Simulation summary

Sn on Ga's site with added H near the interface of amorphous SiO2 on β-Ga2O3(-201), 2.6 Å deep, β-Ga2O3 side of interface 1 / HSE06 (remark: one site in one model; includes a wider rearrangement of the stack; not checked against measurements) / binding energy (positive if bound) relative to interstitial H 5.2 Å into the β-Ga2O3 (Fermi level at the CBM of β-Ga2O3): 0.37 eV